Calculated properties

compound	symmetry	method	remark	E_f [eV per atom]
InGa3As3Bi	Amm2	MACE-MPA-0 (machine-learned potential)	-	-0.20
Zn2HfSnO6	R3	SevenNet-l3i5+D3(BJ) (machine-learned potential)	-	-2.15
ScVNb2O8	C222, No. 21	DFT-PBEsol	-	-2.85
W3MoS5Se3	P3m1, No. 156	optB88-vdW	doubtful: it includes the strain energy of another functional's geometry	-0.85